DFT results

DFT-r2SCAN run on Rb(HF)(H2PO4) (space group Pna21) finished: O 2p electron count per atom (filled states) = 5.0, barycentre of the filled part of the O 2p band referenced to the valence band edge E_v = -2.52 eV, F 2p electron count per atom (filled states) = 5.7, barycentre of the filled part of the F 2p band referenced to the valence band edge E_v = -2.57 eV
r²SCAN+U run on AlWO4 (space group P21/c) finished: mean Bader charge on aluminum atoms = 2.59 e, mean Bader charge on tungsten atoms = 2.93 e, mean Bader charge on oxygen atoms = -1.38 e
DFT-r2SCAN run on Sc4MnAl3 (space group Pmmm) finished: ΔE_f = -0.4 eV/atom
DFT-r2SCAN run on Ca2MgIr3Si4 (space group P-4m2) finished: ΔE_f = -0.8 eV/atom
DFT-r2SCAN run on Nb2Si (space group Pnma) finished: unscreened free-electron (Drude) plasma energy = 3.41 eV, lowest principal unscreened plasma frequency = 2.96 eV, lowest bulk plasmon energy = 20.38 eV, solar absorptance of an opaque sample = 42 %, visible light transmittance of a 10 nm film = 19 %, bandwidth of hyperbolic dispersion = 0.00 eV
r²SCAN+rVV10 run on C7H5BrO2 (space group P21/c) finished: Br 4p electron count per atom (filled states) = 5.0, barycentre of the filled part of the Br 4p band referenced to the valence band edge E_v = -1.86 eV
DFT-r2SCAN run on Ca3Au2In3 (space group P-62m) finished: In quadrupolar coupling magnitude = 177 MHz, highest NQR transition frequency for In = 27.4 MHz
DFT-r2SCAN run on Cs2Sr(TeO3)2 (space group R-3m) finished: ΔE_f = -1.8 eV/atom